Q: What does r²SCAN give for the (Sn_Si + Oᵢ) complex in α-quartz SiO₂ (P3₂21) (ground-state configuration in each charge state) (remark: the supercell may bias an open shell's anisotropy; not checked against measurements)?
A: The strain derivative of the defect formation energy, dE_f/dε, for biaxial tension in the (001) plane, q = +2, E_F at the VBM is -54 meV/%, the strain derivative of the defect formation energy for uniaxial stress along [100] (tensile strain positive), charge state +2, E_F at the VBM, minimum over defect orientations is -60 meV/% and the max. dE_f/dε over orientations (uniaxial stress ∥ [100], tensile ε > 0, q = +2, E_F = E_VBM) is 29 meV/%.

Task: estimate the DD-r²SCAN result for the (F_O + Sr_Hf) complex in polar orthorhombic HfO₂ (Pca2₁) (ground-state configuration in each charge state) (remark: not checked against measurements).
Answer: minimum principal component of the elastic dipole tensor, charge state -1, Fermi level at the valence band maximum (positive for expansion) 15.2 eV, elastic dipole P_mid (intermediate eigenvalue, positive for outward expansion of the crystal), charge -1, E_F = VBM 17.6 eV and maximum principal elastic dipole, charge -1, E_F − E_VBM = 0 (positive for expansion) 25.0 eV